First-principles data

Q: What does r2SCAN+rVV10 give for Ba2OSe in P4/nmm?
A: The me* (∥ ab) is 0.36 m_0 and the me* along c is 1.1 m_0.

Task: estimate the r2SCAN+rVV10 result for C10H8CoN6O4S2 in No. 2.
Answer: electron effective mass along a direction 8° from [1−1−1] 1.4 m_0, electron effective mass along a direction 23° from [11−1] 2.0 m_0 and electron effective mass me* at 16° from a 6.7 m_0

Task: estimate the r²SCAN result for CaTiF6 in C2/m.
Answer: electron effective mass along b 8.5 m_0, me* at 16° from the ab-plane normal 8.9 m_0 and electron effective mass me* at 16° from a 9.1 m_0

Q: What does r²SCAN give for ordered Rb0.5Li0.5NH2SO3 in No. 2?
A: The electron effective mass along a direction 9° from [111] is 0.53 m_0, the electron effective mass along a direction 10° from [1−10] is 0.55 m_0 and the electron effective mass along a direction 4° from [10−1] is 0.57 m_0.

Task: estimate the r2SCAN+rVV10 result for C5H5CuIN3O in C2/c.
Answer: conduction-band effective mass 19° off the bc-plane normal 4.8 m_0, electron effective mass along b 18 m_0 and electron effective mass at 19° from the c axis 43 m_0

Task: estimate the r2SCAN+rVV10 result for Cs2Se2O5 in Cm.
Answer: electron effective mass along a direction 19° from [101] 1.2 m_0, electron effective mass along a direction 17° from [10−1] 3.1 m_0 and electron effective mass along b 41 m_0

Q: What does r2SCAN+rVV10 give for LiInNpCl6 in No. 163?
A: The me* (∥ ab) is 23 m_0 and the me* along c is 29 m_0.

Task: estimate the r²SCAN result for NbVIr2Ge2 in No. 6.
Answer: electron effective mass perpendicular to the ab plane 0.36 m_0, electron effective mass along b 0.47 m_0 and electron effective mass along a 0.47 m_0

Task: estimate the r2SCAN+rVV10 result for NbSbF10 in No. 2.
Answer: electron effective mass me* at 2° from a 13 m_0

Task: estimate the r2SCAN+U+rVV10 result for CsMgMnBr5 in C2/c.
Answer: me* along c 0.46 m_0, electron effective mass m* parallel to the reciprocal axis a* 0.64 m_0 and electron effective mass along b 0.78 m_0

Q: What does r²SCAN give for Ag2TiTeO6 in No. 146?
A: The me* (∥ ab) is 0.40 m_0 and the me* along c is 1.1 m_0.

Q: What does r²SCAN give for Tl3Ga9O2S13 in No. 174?
A: The me* (∥ ab) is 4.4 m_0 and the me* along c is 0.46 m_0.

Task: estimate the r²SCAN result for YRhO3 in Pnma.
Answer: electron effective mass along a 1.9 m_0 and me* along c 2.0 m_0

Task: estimate the r2SCAN+U+rVV10 result for TlSrFeCl5 in C2/c.
Answer: electron effective mass along a direction 5° from [10−1] 15 m_0 and electron effective mass along a direction 11° from [101] 44 m_0

Task: estimate the r2SCAN+rVV10 result for C4H6O2S4 in No. 2.
Answer: conduction-band effective mass 23° off the bc-plane normal 2.9 m_0, electron effective mass along a direction 13° from [1−1−1] 4.6 m_0 and electron effective mass along a direction 8° from [01−1] 7.9 m_0

Task: estimate the r2SCAN+rVV10 result for C6H4CuN6O4 in No. 12.
Answer: electron effective mass along b 40 m_0

Task: estimate the r2SCAN+rVV10 result for C10H16ClN2S4Sb in No. 2.
Answer: electron effective mass me* at 8° from a 1.3 m_0, conduction-band effective mass 8° off the ac-plane normal 3.5 m_0 and electron effective mass at 3° from the c axis 7.5 m_0

Q: What does r2SCAN+rVV10 give for C8H7N3O3S in No. 2?
A: The electron effective mass along a direction 26° from [1−11] is 3.0 m_0, the electron effective mass along a direction 19° from [011] is 14 m_0 and the electron effective mass along a direction 10° from [110] is 15 m_0.

Q: What does r²SCAN give for Ca5AsN5 in No. 57?
A: The electron effective mass along b is 0.37 m_0, the me* along c is 0.44 m_0 and the electron effective mass along a is 0.50 m_0.

Task: estimate the r²SCAN result for Ga-1212 (Sr2PrCu2GaO7).
Answer: me* along c 0.66 m_0, electron effective mass along b 0.66 m_0 and electron effective mass along a 39 m_0

Task: estimate the r2SCAN+rVV10 result for MgHgSe2 in C2/m.
Answer: electron effective mass along a direction 10° from [101] 0.17 m_0, electron effective mass along b 1.2 m_0 and electron effective mass along a direction 5° from [10−1] 1.4 m_0

Task: estimate the r2SCAN+U result for BiV5O10 in C2/m.
Answer: conduction-band effective mass 3° off the bc-plane normal 1.8 m_0, electron effective mass at 3° from the c axis 3.4 m_0 and electron effective mass along b 15 m_0

Q: What does r²SCAN give for barium sulfate (BaSO4) in No. 141?
A: The me* (∥ ab) is 1.1 m_0 and the me* along c is 0.62 m_0.

Task: estimate the r2SCAN+rVV10 result for Ba6Rh2AsI3 in No. 12.
Answer: electron effective mass along a direction 5° from [101] 0.72 m_0, electron effective mass along b 2.7 m_0 and electron effective mass along a direction 10° from [10−1] 3.4 m_0

Q: What does r²SCAN give for Y2Zr8O19 in P-4m2?
A: The me* (∥ ab) is 0.56 m_0.

Task: estimate the r2SCAN+rVV10 result for Tl2CdBr2F2 in No. 139.
Answer: me* (∥ ab) 0.75 m_0 and me* along c 0.21 m_0

Task: estimate the r2SCAN+rVV10 result for Cs3RbNp2Se6 in C2/m.
Answer: electron effective mass along a 32 m_0

Q: What does r2SCAN+rVV10 give for La3YSe6 in Pnnm?
A: The me* along c is 0.35 m_0, the electron effective mass along b is 0.59 m_0 and the electron effective mass along a is 0.63 m_0.

Q: What does r2SCAN+rVV10 give for Ag2PoI4 in No. 87?
A: The me* (∥ ab) is 0.64 m_0 and the me* along c is 2.2 m_0.

Task: estimate the r2SCAN+rVV10 result for ZnMnGa4Se8 in No. 5.
Answer: electron effective mass at 3° from the c axis 0.19 m_0, conduction-band effective mass 3° off the bc-plane normal 0.22 m_0 and electron effective mass along b 0.25 m_0

Task: estimate the r²SCAN result for orthorhombic copper cadmium germanium selenide.
Answer: me* along c 0.064 m_0, electron effective mass along a 0.066 m_0 and electron effective mass along b 0.069 m_0

Task: estimate the r²SCAN result for RaBe2N2 in No. 140.
Answer: me* (∥ ab) 0.39 m_0 and me* along c 0.25 m_0